Calculated properties

Compound; Space group; System; Method; Remark; Result
K6NI3; Fm-3m, no. 225; -; PET-MAD-S 1.6 (machine-learned potential); without LO-TO splitting; highest optical phonon frequency at Γ 307 cm^-1
Si2GeO6; C222, no. 21; biaxial ε∥ = +2.4%, (100) plane; GGA-PBEsol; -; CBM effective mass 0.53 m_0